α-cristobalite SiO2(101) slab terminated by 4.9 single Si–OH groups per nm² of surface, etch step (*O)3SnF + HF(g) → (*O)2SnF2···*OH (HF adding across the Sn-O back bond; Sn in place of the reacting Si atom), 1.63 nm² cell by RPBE//r2SCAN+rVV10 (remark: r2SCAN+rVV10 missed its lab check on barriers; a lower adsorbed state, with the proton already passed, may exist) → energy barrier from the adsorbed reactants to the transition state 0.17 eV
silicon (100)-(2×1) surface, dimer dangling bonds each saturated by one H, reaction Si-H* + Zr(NMe2)4 → Si-Zr(NMe2)3* + HNMe2 (ligand exchange on a hydrogen-ended surface), 1.18 nm² cell by rev-vdW-DF2//r2SCAN+rVV10 (remark: not checked against measurements) → activation barrier from the adsorbed state 0.46 eV, E_TS relative to separated reactants -0.17 eV, E_a,rev (from adsorbed products) 0.49 eV, overall energy barrier including desorption (largest rise from any state to a later one) 0.46 eV